First-principles data

[RPBE] LaIrGe₃ (No. 107), neutral point defect Ir_Ge (4-fold site), 25-atom cell, from the pure elements (remark: doubtful: it includes the strain energy of another functional's geometry): ΔE_f = 0.8 eV
[DFT (PBEsol)] Ge₉Si₅ (No. 8), neutral point defect Ge_Si (site 2 of 5), 42-atom cell, Ge-rich: ΔE_f = 0.0 eV
[PET-OMAD-S (machine-learned potential)] BaMo6S8 (R-3), neutral Mo vacancy, 30-atom cell, from the pure elements: ΔE_f = 3.0 eV
[DFT (PBE)] ordered Ta₀.₅Nb₀.₅Al₃ (No. 12), neutral point defect Ta_Al (next to 8 Al, 1 Nb and 3 Ta), 24-atom cell, from the pure elements: ΔE_f = 1.6 eV
[PBE+D3(BJ)] SnPtS₂Se₂ (No. 156), neutral point defect Se_Sn, 24-atom cell, from the pure elements: ΔE_f = 2.1 eV
[r2SCAN+D3(BJ)-ATM] TiPBr, neutral point defect V_Br in a sheet, 36-atom cell, from the pure elements (remark: doubtful: it includes the strain energy of another functional's geometry): ΔE_f = 3.0 eV
[PET-OMat-S (machine-learned potential)] Sc3AlIn2N6 (P31m), neutral Sc vacancy, 36-atom cell, from the pure elements: ΔE_f = 9.8 eV
[DFT (PBE)] alpha-quartz GeO2 (P3121), neutral Ge vacancy, 27-atom cell, Ge-rich (remark: doubtful: it includes the strain energy of another functional's geometry): ΔE_f = 11.3 eV
[DFT (PBEsol)] Pt₅AgCu₃Al₃ (No. 10), neutral point defect Ag_Cu (next to 2 Ag, 4 Al and 6 Pt), 24-atom cell, from the pure elements: ΔE_f = 0.6 eV
[MACE-MPA-0 (machine-learned potential)] ordered Ga₀.₇₅Al₀.₂₅P₀.₇₅As₀.₂₅ (No. 156), neutral point defect V_Ga (next to 3 As and 1 P), 32-atom cell, from the pure elements: ΔE_f = 2.7 eV
[DFT (r2SCAN)] YSc₃InN₅ (No. 44), neutral point defect V_Sc (site 2 of 3), 30-atom cell, from the pure elements (remark: doubtful: it includes the strain energy of another functional's geometry): ΔE_f = 10.0 eV
[PET-OMat-S (machine-learned potential)] ordered GaTe₀.₅Se₀.₅, neutral point defect Te_Ga (next to 1 Ga and 3 Te) in a sheet, 36-atom cell, from the pure elements: ΔE_f = 2.1 eV
[r2SCAN+rVV10] LiMg₂Pt (No. 166), neutral point defect Mg_Li, under +2% of biaxial strain in the (111) plane, 32-atom cell, from the pure elements (remark: doubtful: it includes the strain energy of another functional's geometry): ΔE_f = 0.2 eV
[DFT (PBEsol)] ThIrGa (No. 157), neutral point defect V_Th, 27-atom cell, from the pure elements: ΔE_f = 4.4 eV
[DFT (PBE)] MgZnSiO₄ (No. 74), neutral point defect Si_Zn, 28-atom cell, from the pure elements: ΔE_f = 1.1 eV
[DFT (LDA)] PbZrTe₃ (No. 160), neutral point defect V_Te (site 3 of 3), 35-atom cell, from the pure elements (remark: doubtful: it includes the strain energy of another functional's geometry): ΔE_f = 1.1 eV
[optB88-vdW] ScSbSe₂Te (No. 160), neutral point defect Te_Se (next to 6 Sb), 30-atom cell, from the pure elements (remark: doubtful: it includes the strain energy of another functional's geometry): ΔE_f = 0.8 eV
[DFT (PBEsol)] high-temperature tetragonal niobium oxyphosphate, neutral point defect Oᵢ, 28-atom cell, from the pure elements: ΔE_f = 1.6 eV
[DFT (PBEsol)] rock-salt PbTe (Fm-3m), neutral Pb vacancy, 32-atom cell, Te-rich (remark: doubtful): ΔE_f = 1.4 eV
[DFT (PBEsol)] ordered Sc₀.₆Ga₀.₂Al₀.₂N (No. 8), neutral point defect V_N (next to 1 Al and 5 Sc), 30-atom cell, from the pure elements: ΔE_f = 3.8 eV
[PET-MAD-S 1.6+D3(BJ) (machine-learned potential)] ordered WSe₀.₂₅S₁.₇₅, neutral point defect V_S (site 2 of 3) in a sheet, 36-atom cell, from the pure elements: ΔE_f = 3.3 eV
[DFT (PBE)] TiTaAl₂ (No. 12), neutral point defect V_Ti (next to 8 Al, 2 Ta and 2 Ti), 36-atom cell, from the pure elements (remark: doubtful: it includes the strain energy of another functional's geometry): ΔE_f = 2.1 eV
[PBE+D3(BJ)] zirconium ditelluride (ZrTe₂) (No. 164), neutral point defect V_Zr, 27-atom cell, Zr-rich: ΔE_f = 4.4 eV
[DFT (LDA)] HfSnSSe₃ (No. 156), neutral point defect V_S, 24-atom cell, from the pure elements (remark: doubtful: it includes the strain energy of another functional's geometry): ΔE_f = 4.6 eV